Calculated properties

At the GGA-PBEsol level, rhombohedral NbTaLi2O6 (R-3, #148) shows a lowest optical phonon frequency at Γ (imaginary shown as negative) of -77.02 cm-1, an average ε∞ of 5.911, a long-wavelength refractive index n∞ averaged over polarisation directions of 2.431 and a birefringence Δn (ne − no) of 0.110. At the MACE-MPA-0 (machine-learned potential) level, orthorhombic BiGaNi2 (Pmn21, #31) shows a lowest optical phonon frequency at Γ (imaginary shown as negative) of 64.24 cm-1. According to EAM (force field), monoclinic Mo6W (C2/m, #12) has a lowest optical phonon frequency at Γ (imaginary shown as negative) of 108.5 cm-1. According to SevenNet-l3i5 (machine-learned potential), monoclinic GeSi3C (Cm, #8) (remark: doubtful: it relaxed to a cell whose proportions differ from the given one's by over 8%) has a lowest optical phonon frequency at Γ (imaginary shown as negative) of 94.85 cm-1. According to PET-OMAD-S (machine-learned potential), tetragonal Na3K2Cl5 (I4/mmm, #139) has a lowest optical phonon frequency at Γ (imaginary shown as negative) of 39.88 cm-1. According to MACE-MPA-0 (machine-learned potential), orthorhombic IrTiO4 (Cmmm, #65) has a lowest optical phonon frequency at Γ (imaginary shown as negative) of -174.4 cm-1. According to GGA-PBEsol, cubic PbCoNb (F-43m, #216) has a lowest optical phonon frequency at Γ (imaginary shown as negative) of 182.7 cm-1. At the PET-OMAD-S+D3(BJ) (machine-learned potential) level, monoclinic ZrHf2S6 (C2/m, #12) shows a lowest optical phonon frequency at Γ (imaginary shown as negative) of 62.84 cm-1. At the MACE-MPA-0 (machine-learned potential) level, monoclinic PtGeO3 (Cc, #9) shows a lowest optical phonon frequency at Γ (imaginary shown as negative) of 78.26 cm-1. According to PET-OMAD-S (machine-learned potential), Ta6C5Si (C2/m) has a lowest optical phonon frequency at Γ (imaginary shown as negative) of 32.59 cm-1. At the PET-OMAD-S (machine-learned potential) level, trigonal GeSi3C3Sn (P3m1, #156) shows a lowest optical phonon frequency at Γ (imaginary shown as negative) of 68.68 cm-1. According to PET-OMat-S+D3(BJ) (machine-learned potential), monoclinic MoWSe2Te2 (Pm, #6) has a lowest optical phonon frequency at Γ (imaginary shown as negative) of 87.79 cm-1.